Calculated properties

compound	symmetry	system	lab value	theory	remark	γ_surf [J m-2]
SrMgPdAg	R3m, no. 160	(11-20) surface, 11.5 Å film	-	SevenNet-l3i5 (machine-learned potential)	-	0.55
TaNbWMo3	P21/m, no. 11	(100) surface, 13.5 Å film	-	DFT-HSE06	doubtful: it includes the strain energy of another functional's geometry	3.18
B4P2AsSb	R3m, no. 160	(11-20) surface, 8.4 Å film	-	r2SCAN+D4	-	1.54
Ru3RhPt2	P3m1, no. 156	(11-20) surface, 5.4 Å film	-	DFT-PBEsol	-	3.11
yttrium hypocarbide	Fd-3m, no. 227	(001) surface, 12.8 Å film	-	MACE-MPA-0 (machine-learned potential)	-	0.87
CoNiCu6	R3m, no. 160	(11-20) surface, 3.7 Å film	-	EAM (force field)	-	1.87
Y2ScCu3	P4/mmm, no. 123	(101) surface, 12.7 Å film	-	HISS	doubtful: it includes the strain energy of another functional's geometry	1.48
LaCu2	I41/amd	(110) surface, 12.7 Å film	-	DFT-PBEsol	-	1.09
MgLaPt	P4/nmm	(100) surface, 4.2 Å film	-	MACE-MPA-0 (machine-learned potential)	-	0.63
Pd2Te3	R-3m, no. 166	(11-20) surface, 6.0 Å film	-	DFT-r2SCAN	-	0.55
Hf2CN	P4/nmm	(100) surface, 8.0 Å film	-	DFT-HSE06	doubtful: it includes the strain energy of another functional's geometry	3.53
CdO	P63/mmc	(0001) surface, 4.7 Å film	CdO (Fm-3m): mean surface energy 0.5 J/m² (rough surface enthalpy from heat of dissolution of powder, heat of solution calorimetry)	PET-OMat-S (machine-learned potential)	-	0.45
BaCuPS4	I-4	(100) surface, 16.9 Å film	-	AM05	doubtful: it includes the strain energy of another functional's geometry	0.14
Mg3La3Pt2Pd	P-62m, no. 189	(10-10) surface, 19.8 Å film	-	DFT-r2SCAN	-	1.05
PdCuSn2	P-3m1, no. 164	(11-20) surface, 8.2 Å film	-	DFT-r2SCAN	-	1.05
Ag2Cu3	I4/mmm, no. 139	(101) surface, 8.2 Å film	-	vdW-DF-cx	doubtful: it includes the strain energy of another functional's geometry	1.82